{"formula": "YAgO2", "sg": "P63/mmc, #194", "case": "+3.6% biaxial strain in the (0001) plane, other dimensions held", "xc": "HSE06@PBE", "calculated smallest direct gap [eV]": 4.069}
{"formula": "chalcopyrite ZnSiAs2", "sg": "I-42d", "case": "-3% biaxial strain in the (100) plane", "xc": "PBEsol", "remark": "doubtful", "static dielectric constant": 14.2}